DFT results

vdW-DF gives Sr4Pt2Cd6Al5Ga3 (space group Fmm2) (remark: doubtful: it includes the strain energy of another functional's geometry) an energy of mixing from Sr2PtCd3Ga4 and Sr2PtCd3Al4 in the P-4m2 structure of -6.865 meV/atom.
GGA-PBEsol gives Sr4Pt2Cd6Al7Ga (space group I-42m) an energy of mixing from Sr2PtCd3Ga4 and Sr2PtCd3Al4 in the P-4m2 structure of -1.276 meV/atom.